Simulation summary

compound & space group & functional & result \\
\hline
tetragonal La$_{2}$Ni$_{3}$CuAs$_{4}$ & P$\bar{4}$m2, no. 115 & r2SCAN & CIE L* 74; CIELAB a* (+ red, − green) -3; yellowness (b*) 1; metric chroma C*$_{ab}$ 3 \\
monoclinic Ba$_{3}$Sr$_{2}$Cu & C2/m, no. 12 & r2SCAN & average QTAIM charge of Ba 0.72 e; average QTAIM charge of Sr -0.31 e; average QTAIM charge of Cu -1.54 e \\
C4H6N7NaO2 & P21/c & r2SCAN+rVV10 & hole effective mass along the b axis 2.0 mₑ \\
Ag4TeSe & C2/c & r2SCAN & computed electronic band gap E$_{g}$ with SOC included 0.00 eV \\